Task: estimate the rev-vdW-DF2 result for Ti(CH3)Cp adsorbed on Si-terminated C49-TiSi2(021) (axes a < c < b).
Answer: minimum adsorbate–surface Ti–Si distance 2.55 Å, shortest bond from adsorbate Ti to surface Ti 2.84 Å, minimum adsorbate–surface C–Si distance 1.94 Å, longest intra-adsorbate Ti-C bond length 2.61 Å and longest carbon-carbon bond length in the adsorbate 1.43 Å